Simulation summary

## ordered W0.5Mo0.5S2 [P-6m2]
rev-vdW-DF2 results
formation energy from the elements: -1.0 eV per atom

## Sn4TeSeS6 [C2], superlattice, 1/1 stacking
DFT (PBEsol) results
formation energy from the elements: -0.3 eV per atom

## FeCoB2 [Pmma], 1 + 1 superlattice
DFT (PBE) results
formation energy from the elements: -0.4 eV per atom

## ordered Mo0.5W0.5Re3 [P-6m2], superlattice, 2/2 stacking
DFT (PBEsol) results
formation energy from the elements: 0.1 eV per atom

## MoRu2Co [P-6m2]
revPBE results
formation energy from the elements: 0.1 eV per atom

## W3Re [P2/m]
DFT (PBEsol) results
formation energy from the elements: 0.1 eV per atom

## In4N2SbAs [Pmm2], superlattice, 1/1 stacking
DFT (PBEsol) results
formation energy from the elements: 0.2 eV per atom

## Cs2Na2TeS [P4mm], superlattice, 1/1 stacking
rSCAN results
formation energy from the elements: -1.2 eV per atom

## PtNiSi2 [Pmn2_1]
DFT (PBE) results
remark: doubtful: it includes the strain energy of another functional's geometry
formation energy from the elements: -0.5 eV per atom

## niobium diantimonide [C2/m]
PET-OMAD-S (machine-learned potential) results
formation energy from the elements: -0.3 eV per atom

## CoPtNi [P3m1]
DFT-LDA results
remark: doubtful: it includes the strain energy of another functional's geometry
formation energy from the elements: 0.0 eV per atom

## TaNbSi2C4 [P3m1], superlattice, 1/1 stacking
PET-OMAD-S (machine-learned potential) results
formation energy from the elements: 0.1 eV per atom